Computed values

RbCu₂TaTe₄ [Ama2, No. 40], negative charge carriers (e⁻) by r2SCAN + SOC (remark: The undoped crystal's own electrons and holes change the coefficient by 10 μV/K or more up to 10¹⁸ per cm³ at 900 K, and the second set's often at heavier doping and lower temperature too. Those values hang on the gap, and on giving electrons and holes the same relaxation time. r2SCAN usually makes a gap too narrow. HSE06 gives these bands a gap of 1.70 eV) -> Seebeck coefficient at 600 K and a carrier concentration of 1e+18 cm⁻³ -740 μV K⁻¹, Seebeck coefficient at 600 K and a carrier concentration of 1e+19 cm⁻³ -542 μV K⁻¹, Seebeck coefficient at 600 K and a carrier concentration of 1e+20 cm⁻³ -344 μV K⁻¹, Seebeck coefficient at 600 K and a carrier concentration of 1e+21 cm⁻³ -147 μV K⁻¹